Calculations on Nb$_{2}$PtNi (#11) with r²SCAN yield a Nb-site bond length averaged over the 7 nearest neighbours of 2.722 Å. Calculations on HfNb$_{3}$Si$_{2}$Ge$_{2}$ (#6) with r²SCAN yield a Nb-site bond length averaged over the 7 nearest neighbours of 2.702 Å. With r²SCAN, we obtain for Zr3Nb5Si8 (Pm) a Nb-site bond length averaged over the 7 nearest neighbours of 2.679 Å.